Calculated properties

At the r2SCAN+rVV10 level, SrAgNpTe3 (space group P21/m) shows a modulus of the Np atomic spin moment with SO coupling of 3.69 μB and a net spin moment μ_S from a spin-orbit calculation of 3.88 μB per formula unit.

According to r²SCAN, Mg2VCo5B2 (space group #127) has an average QTAIM charge of Mg of 1.62 e, an average QTAIM charge of V of 0.93 e, an average QTAIM charge of Co of -0.62 e and an average QTAIM charge of B of -0.54 e.

According to r²SCAN, La2Ir3PtGa4 (space group P-4m2) has an occupation n_5d per La atom of 2.0, a La 5d-band center vs. E_F (occupied states) of -3.03 eV, an occupation n_4f per La atom of 0.2, a La 4f-band center vs. E_F (occupied states) of -2.07 eV, an occupation n_5d per Ir atom of 8.1 and an Ir 5d-band center vs. E_F (occupied states) of -2.67 eV.

According to r²SCAN, Pd5Ag2Sn (space group #139) has an enthalpy of formation of -0.30 eV atom⁻¹.

At the r2SCAN+U level, Mg3Fe2O5 (space group #2) shows a hull distance of 16 meV per atom and a ρ_calc of 4.54 g/cm³.

According to r²SCAN, YPt2Zn (space group #166) has an unscreened intraband plasma energy of 5.30 eV, a minimum Drude plasma frequency over polarization directions of 3.89 eV, a first (lowest) plasmon energy of 12.40 eV, a localised surface plasmon Q factor (−ε_1/ε_2) for 633 nm light of 0.41, a fraction of incident sunlight absorbed by an opaque specimen of 36 % and a T_lum (film thickness 10 nm) of 30 %.

At the r²SCAN level, CaLaPdSi2 (space group #12) shows an occupation n_5d per La atom of 2.1, a La 5d-band center vs. E_F (occupied states) of -2.27 eV, an occupation n_4f per La atom of 0.2, a La 4f-band center vs. E_F (occupied states) of -1.63 eV, an occupation n_4d per Pd atom of 9.3 and a Pd 4d-band center vs. E_F (occupied states) of -3.38 eV.

At the HSE06 level, Tl2Ag2PuSe4 (space group #12) shows a computed min. direct gap of 1.03 eV.

According to r²SCAN, orthorhombic K2Cd2(SO4)3 has a bandgap (r2SCAN, SOC not included) of 4.68 eV.

According to r²SCAN, Ti2Fe2Rh2InGa (space group P-4m2) has a reflectivity (450 nm) of 53 %, a reflectivity (550 nm) of 49 %, a reflectivity (633 nm) of 49 % and a reflectivity (650 nm) of 50 %.

At the HSE06 level, EuNb6Cl18 (space group #148) shows a computed energy band gap of 0.00 eV.

According to HSE06, Cu4ZrS4 (space group I-42m) has a computed energy band gap of 2.81 eV.

According to HSE06, Ni(BF4)F (space group #15) has a computed min. direct gap of 5.81 eV.

At the r²SCAN level, Cu2AuGa (space group #119) shows a Drude plasma energy ħΩ_p of 8.03 eV, a root-mean-square Fermi velocity of 10.6 ×10⁵ m/s, an interconnect figure of merit ρλ of 8.31 ×10⁻¹⁶ Ω m², a lowest free-carrier plasma energy of 7.84 eV, a max. plasma freq. of 8.12 eV and a product of bulk resistivity and mean free path (ρ_0λ) along the optimal axis of 8.31 ×10⁻¹⁶ Ω m².

At the r2SCAN+rVV10 level, PtC4N2H16Cl6 (space group #71) shows a m_e* of 2.20 m_0.

At the r²SCAN level, CaPd3Bi (space group Imma) shows a colour parameter L* of 79, an a* (CIELAB colour) of 2, a b* (CIELAB color) of 3 and a C* (CIELAB color) of 3.

According to r²SCAN, Li2TiSe3 (space group #12) has a m_e* of 1.40 m_0.

At the r2SCAN+rVV10 level, C2H10Li2N2O8S2 (space group #15) shows an absolute value of eQV_zz/h at the sulfur nucleus of 3.68 MHz and a highest pure quadrupole resonance frequency of sulfur of 1.85 MHz.

According to r2SCAN+rVV10, K3LaBi2S6 (space group #12) has an occupation n_3p per K atom of 6.0, a band center ε_3p − E_VBM of occupied K states of -12.86 eV, an occupation n_5d per La atom of 1.7, an occupation n_4f per La atom of 0.2, a band center ε_4f − E_VBM of occupied La states of -0.94 eV and an occupation n_6s per Bi atom of 2.0.

At the r2SCAN+rVV10 level, C17H18N2O (space group P21) shows an average QTAIM charge of C of 0.10 e, an average QTAIM charge of H of 0.07 e, an average QTAIM charge of O of -1.26 e and an average QTAIM charge of N of -0.80 e.

At the r²SCAN level, HfAg9 (space group #12) shows a colour parameter L* of 84, an a* (CIELAB colour) of 1, a b* (CIELAB color) of 0.00 and a C* (CIELAB color) of 1.

At the r²SCAN level, BaPdO3 (space group #12) shows a bulk modulus divided by modulus of rigidity of 3.01, a longitudinal speed of sound of 4.31 km s⁻¹, a transverse elastic wave velocity v_t of 2.07 km s⁻¹, an average sound velocity of 2.32 km s⁻¹, a T_D of 281 K and a glass limit of κ_lat of 0.77 W m-1 K-1.

At the r²SCAN level, Eu2AlTiO6 (space group #14) shows an occupation n_3d per Ti atom of 2.0, a Ti 3d-band center vs. E_F (occupied states) of -5.37 eV, an occupation n_2p per O atom of 4.9 and an O 2p-band center vs. E_F (occupied states) of -4.35 eV.

According to r2SCAN+rVV10, RbNa5Te3 (space group #63) has an average QTAIM charge of Rb of 0.80 e, an average QTAIM charge of Na of 0.82 e and an average QTAIM charge of Te of -1.63 e.